According to GLLB-SC, CaZn2P2 (space group P-3m1) has an electron effective mass of 0.33 mₑ. According to PBE+D3(BJ), alpha-sodium disulfide (+2.4% biaxial strain in the (0001) plane, other dimensions held) has an electron effective mass of 0.39 mₑ. At the LAK level, BaPbZr₂O₆ (space group Pmm2) (+0.8% uniaxial strain along [001]) shows an electron effective mass of 0.71 mₑ. According to GGA-PBEsol, BaCaSn₂O₆ (space group P4/mmm) has an electron effective mass of 0.19 mₑ. When Nb2O5 (α) is measured, the electron mass is 4 m_e (oxygen-deficient, n-type, Seebeck effect). According to r²SCAN+rVV10, niobium pentoxide (Nb₂O₅) (space group Pmmn) has an electron effective mass of 0.66 mₑ. At the optB88-vdW level, WMo₃S₃Te₅ (space group Cm) (+3.6% shear strain between [010] and [001]) shows an electron effective mass of 0.65 mₑ. At the GGA-PBEsol level, Sr2MnO4 (space group I4/mmm) (-1% uniaxial strain along [110]) shows an electron effective mass of 0.38 mₑ. According to WC, InGaAl4P6 (space group C222) (+0.75% uniaxial strain along [010]) (remark: doubtful) has an electron effective mass of 0.35 mₑ. When unstrained CdS (phase not stated) is measured, the electron mass is 0.2 m_e (isotropic). At the GGA-PBE level, cadmium sulfide (CdS) (space group P6₃mc) (-0.5% biaxial strain in the (10-10) plane) shows an electron effective mass of 0.12 mₑ. According to rVV10, GeIn3SbS7 (space group P3m1) (remark: doubtful: the gap is so narrow that the bands may be inverted) has an electron effective mass of 0.46 mₑ. At the LDA level, Pb₄SSeTe₂ (space group C2/m) (remark: doubtful: the gap is so narrow that the bands may be inverted) shows an electron effective mass of 0.10 mₑ. According to LDA, Li₂VNbO₆ (space group R3) (remark: doubtful) has an electron effective mass of 2.21 mₑ.